Computed values

| compound | theory | remark | thermochemical threshold energy at 0 K [eV] |
|---|---|---|---|
| gas-phase dissociative ionization e⁻ + Nb(vinyl)F4 → Nb(vinyl)F3 + F⁺ + 2 e⁻ | r2SCAN-D4//ωB97X-D3(BJ) | not checked against measurements | 22.98 |